Task: estimate the DFT (PBEsol) result for a neutral vacancy on the Y sublattice (V_Y) in Y3CuAl3Ge2 (yttrium copper aluminum germanide) (P31m) (supercell size: 27 atoms).
Answer: density of states within about 0.4 eV of the Fermi level 0.421 states/eV per atom

Task: estimate the DFT (LDA) result for a substitutional Li impurity at the Ag site (Li_Ag) (10-fold site) in intermetallic SrAg8Ga4 (P-1) (1 of 16 replaced).
Answer: density of states within about 0.4 eV of the Fermi level 0.307 states/eV per atom

Q: What does DFT (r2SCAN) give for a substitutional Ti impurity at the Ta site (Ti_Ta) (next to 12 Co, 1 Ta and 3 W) in intermetallic Ta3WCo8 (P3m1) (1 of 9 replaced)?
A: The density of states within about 0.4 eV of the Fermi level is 1.372 states/eV per atom.

Task: estimate the mBEEF result for a neutral vacancy on the Mg sublattice (V_Mg) in intermetallic MgZrPd (P31m) (supercell size: 27 atoms).
Answer: density of states within about 0.4 eV of the Fermi level 0.749 states/eV per atom

Q: What does DFT (PBEsol) give for neutral O in an interstitial position (O_i) in Sc2In2S (scandium indium sulfide) (R-3m) (supercell size: 35 atoms)?
A: The density of states within about 0.4 eV of the Fermi level is 0.565 states/eV per atom.

Task: estimate the hybrid DFT (HSE06) result for a neutral Au-on-Ba antisite in Ba2Au5As3 (P-4m2) (30-atom cell).
Answer: density of states within about 0.4 eV of the Fermi level 0.226 states/eV per atom

Task: estimate the DFT (r2SCAN) result for N substituting for O (next to 1 Cr, 2 Ni and 1 Zn) in ZnCrNiO4 (Imma) (1 in 16).
Answer: density of states within about 0.4 eV of the Fermi level 0.319 states/eV per atom, spin polarisation near the Fermi level 99.26 %, net spin moment of the cell 15 μB and largest spin moment on one atom 2.348 μB

Task: estimate the DFT (LDA) result for a neutral vacancy on the Sc sublattice (V_Sc) in intermetallic Y2ScCu3 (P4/mmm) (supercell size: 24 atoms).
Answer: density of states within about 0.4 eV of the Fermi level 0.795 states/eV per atom

Task: estimate the DFT (LDA) result for a neutral vacancy on the N sublattice (V_N) (site 5 of 5) in Ti5NbCN5 (P3m1) (supercell size: 48 atoms) (remark: doubtful: the k-mesh, or the interpolation on it, may be too coarse).
Answer: density of states within about 0.4 eV of the Fermi level 0.402 states/eV per atom

Q: What does SG4 give for a substitutional Co impurity at the Ag site (Co_Ag) in phi-AgIn2 (I4/mcm) (1 of 8 replaced) (remark: doubtful: the k-mesh, or the interpolation on it, may be too coarse)?
A: The density of states within about 0.4 eV of the Fermi level is 0.423 states/eV per atom.

Q: What does MS-PBEl give for neutral O in an interstitial position (O_i) in Nb4Cr4CN3 (Amm2) (supercell size: 24 atoms)?
A: The density of states within about 0.4 eV of the Fermi level is 0.346 states/eV per atom.

Q: What does r2SCAN+SOC give for intermetallic WMo3 (P2/m)?
A: The density of states within about 0.4 eV of the Fermi level is 0.564 states/eV per atom.

Q: What does r2SCAN+SOC give for intermetallic Mg3AuZn8 (R3m)?
A: The density of states within about 0.4 eV of the Fermi level is 0.234 states/eV per atom.

Task: estimate the DFT (r2SCAN) result for a substitutional S impurity at the Te site (S_Te) in kotulskite (palladium monotelluride) (1 of 16 replaced).
Answer: density of states within about 0.4 eV of the Fermi level 0.519 states/eV per atom

Task: estimate the DFT (PBEsol) result for intermetallic Ta6Ag3Au (Amm2) (remark: doubtful: it relaxed to a cell whose proportions differ from the given one's by over 8%).
Answer: density of states within about 0.4 eV of the Fermi level 0.584 states/eV per atom, shear modulus (Hill average) 72.95 GPa, Young's modulus (Hill average) 194.1 GPa, highest zone-centre vibration of the computed cell 185.1 cm⁻¹, energy of mixing from Ta3Ag2 and Ta3Au2 in the I4/mmm structure -5.211 meV/atom and Poisson's ratio (Hill average) 0.330

Task: estimate the DFT (r2SCAN) result for Cr3Si-type Nb3Pt.
Answer: density of states within about 0.4 eV of the Fermi level 1.056 states/eV per atom

Q: What does DFT (LDA) give for a substitutional P impurity at the C site (P_C) in CV2 (P-3m1) (1 of 9 replaced)?
A: The density of states within about 0.4 eV of the Fermi level is 0.675 states/eV per atom.

Q: What does DFT (LDA) give for a neutral vacancy on the S sublattice (V_S) in ZrPS (C2/m) (supercell size: 30 atoms)?
A: The density of states within about 0.4 eV of the Fermi level is 0.225 states/eV per atom.

Q: What does r2SCAN+rVV10 give for intermetallic CoPt3Cu4 (P-1)?
A: The density of states within about 0.4 eV of the Fermi level is 0.444 states/eV per atom, the spin polarisation near the Fermi level is -22.83 % and the largest spin moment on one atom is 2.093 μB.

Q: What does DFT (r2SCAN) give for I substituting for Cl in BaBi4O6Cl2 (I4/mmm) (1 in 4)?
A: The density of states within about 0.4 eV of the Fermi level is 0.129 states/eV per atom.

Task: estimate the DFT (PBEsol) result for a substitutional Cl impurity at the Te site (Cl_Te) (site 1 of 2) in La4AsTe3 (I4/mmm) (x_Cl = 8.33%).
Answer: density of states within about 0.4 eV of the Fermi level 0.569 states/eV per atom

Task: estimate the SOGGA result for a neutral vacancy on the Mn sublattice (V_Mn) in intermetallic NbMnRh6 (P4/mmm) (supercell size: 32 atoms).
Answer: density of states within about 0.4 eV of the Fermi level 1.050 states/eV per atom, spin polarisation near the Fermi level 14.15 %, net spin moment of the cell 8.87 μB and largest spin moment on one atom 3.300 μB

Task: estimate the DFT (r2SCAN) result for B2 cobalt monosilicide.
Answer: density of states within about 0.4 eV of the Fermi level 0.492 states/eV per atom, spin polarisation near the Fermi level -63.62 % and largest spin moment on one atom 0.963 μB

Q: What does DFT (r2SCAN) give for B substituting for C in Ta4GaAlC2 (P-6m2) (1 in 8)?
A: The density of states within about 0.4 eV of the Fermi level is 0.304 states/eV per atom.

Q: What does hybrid DFT (HSE06) give for a neutral Si-on-Ir antisite in SrIrSi (P4/nmm) (24-atom cell)?
A: The density of states within about 0.4 eV of the Fermi level is 0.399 states/eV per atom.

Q: What does BEEF-vdW give for Co3Pd (P4/mmm)?
A: The density of states within about 0.4 eV of the Fermi level is 1.143 states/eV per atom, the spin polarisation near the Fermi level is -73.21 % and the largest spin moment on one atom is 1.799 μB.

Q: What does DFT (r2SCAN) give for a substitutional Sr impurity at the Ca site (Sr_Ca) in intermetallic Ba3Ca (C2/m) (1 of 8 replaced)?
A: The density of states within about 0.4 eV of the Fermi level is 1.732 states/eV per atom.

Task: estimate the DFT (r2SCAN) result for a substitutional Bi impurity at the Te site (Bi_Te) in AgTeF6 (P-31c) (1 of 4 replaced).
Answer: density of states within about 0.4 eV of the Fermi level 0.196 states/eV per atom

Task: estimate the hybrid DFT (HSE06) result for a substitutional Ti impurity at the Nb site (Ti_Nb) in intermetallic NbCoAl (I4mm) (1 of 9 replaced).
Answer: density of states within about 0.4 eV of the Fermi level 0.345 states/eV per atom, spin polarisation near the Fermi level -8.28 %, net spin moment of the cell 14.95 μB and largest spin moment on one atom 1.734 μB

Q: What does GAM give for Ta3Sn (Pm-3n)?
A: The density of states within about 0.4 eV of the Fermi level is 0.961 states/eV per atom.

Task: estimate the DFT (PBEsol) result for Sr2LaMg3Pd6Hg3 (F222).
Answer: density of states within about 0.4 eV of the Fermi level 0.424 states/eV per atom and energy of mixing from SrMgPd2Hg and LaMgPd2Hg in the I-4m2 structure 4.632 meV/atom

Task: estimate the DFT (LDA) result for MnHgTe2 (manganese mercury telluride) (R-3m).
Answer: density of states within about 0.4 eV of the Fermi level 0.453 states/eV per atom, spin polarisation near the Fermi level 16.66 % and largest spin moment on one atom 3.619 μB